DFT results

NbReSi (space group P-62m) was studied in r2SCAN, from the optical spectrum, where its plasma frequency of the conduction electrons equals 2.86 eV. Within a learned potential, quasi-harmonic to first order, on a structure that the potential relaxed and DFT didn't, Cd$_2$SiO$_4$ (space group Fddd, no. 70) is found to have an axial thermal expansivity (1/c)(dc/dT) at room temperature from an ML potential of 2.6 ppm/°C. Within DFT-HSE06, InGa2AsP2 (space group Imm2) is found to have a mean atomic volume of 22.8 Å3/atom. Within r2SCAN+rVV10, AcBiBr (space group Cmcm, no. 63) is found to have a net magnetization of 0.00 μ_B/atom. Within r2SCAN+rVV10, CaPbCu$_2$Te$_3$ (space group Pnma, no. 62) is found to have a frequency of the lowest-lying optical mode of -47 1/cm and a highest zone-centre vibrational frequency including the LO shift of 213 1/cm. Within DFT-r2SCAN, YSi (space group Pnma, no. 62) is found to have a net magnetization of 0.00 μ_B/atom. Ho$_2$MgTiO$_6$ (space group P2$_1$/m, no. 11) was studied in DFT-r2SCAN (remark: 4f moments left out), where its net magnetization equals 0.00 μ_B/atom. tetragonal GeP (space group I4mm, no. 107) (wavelength: 800, thickness: 10) was studied in DFT-PBEsol, where its chroma C* equals 9, its solar absorptance of a flat surface equals 36 %, its daylight transmittance at a film thickness of 10 nm equals 15 %, its energy width of the hyperbolic regime equals 0.57 eV and its reflectance difference between polarizations at 800 nm equals 23 points. Within r2SCAN+rVV10, BaSn$_3$ (space group P6$_3$/mmc, no. 194) is found to have a solar absorptance of a flat surface of 39 %, a plasmonic quality factor −ε$_1$/ε$_2$ at 555 nm of 0.00, an optical reflectance for 555 nm light of 62 %, a daylight transmittance at a film thickness of 10 nm of 22 % and a reflectance difference between polarizations at 555 nm of 27 points. LaOsH$_6$ (space group R$\bar{3}$m, no. 166) was studied in DFT-r2SCAN, where its net magnetization equals 0.12 μ_B/atom. Within r2SCAN, from the optical spectrum, Rh$_3$Te$_2$ (space group Cmcm, no. 63) is found to have a plasma frequency of the conduction electrons of 3.76 eV. Within DFT-r2SCAN, Ca$_5$Ge$_5$H$_2$Br$_{14}$ (space group P3m1, no. 156) is found to have a mean in-plane m$_e$* (r²SCAN) of 0.23 m_0. LiSmS$_2$ (space group R$\bar{3}$m, no. 166) was studied in r2SCAN+rVV10 (remark: 4f moments left out), where its net magnetization equals 0.00 μ_B/atom. Within DFT-r2SCAN, BaHAsO3 (space group P21/m) is found to have a static dielectric constant κ of 12.0. Within DFT-r2SCAN, Mn$_2$Fe$_2$N (space group P4/mmm, no. 123) is found to have a net magnetization of 0.98 μ_B/atom. Within DD-RSH-CAM, BeF$_2$ (space group I$\bar{4}$3m, no. 217) is found to have a calculated minimum direct energy gap less the fundamental gap with the dielectric-dependent range-separated hybrid DD-RSH-CAM of 0.06 eV. Within DFT-r2SCAN, Th$_2$RuN$_3$ (space group Immm, no. 71) is found to have a heat of formation of -1.43 eV/atom. Zr$_3$Nb$_2$Ge$_3$B (space group P6$_3$/mcm, no. 193) was studied in DFT-r2SCAN, where its α$_V$/3 at room temperature (r2SCAN, full QHA) equals 7.3 ppm/°C and its degree of cancellation of the positive thermal expansivity contribution by negative-γ phonon modes at room temperature (r2SCAN meta-GGA) equals 0.0 %. Sr$_2$PbSe$_3$ (space group P$\bar{3}$m1, no. 164) was studied in r2SCAN+rVV10, where its mean atomic volume equals 30.0 Å3/atom. Within r2SCAN, from the Fermi surface, monoclinic NbTe2 (space group C2/m) is found to have an average plasma frequency ω$_p$ of 2.15 eV. Within DFT-PBE, TiTc3 (space group Fm-3m) is found to have a heat of formation of -0.21 eV/atom. Within DFT-r2SCAN, CdSnF$_4$ (space group Aem2, no. 39) is found to have a net magnetization of 0.00 μ_B/atom. Within DFT-r2SCAN, LiSr$_2$NiN$_2$ (space group Pmmm, no. 47) is found to have a heat of formation of -0.63 eV/atom. Tl$_3$Se$_2$ (space group R$\bar{3}$m, no. 166) was studied in DFT-r2SCAN, where its mean atomic volume equals 30.1 Å3/atom.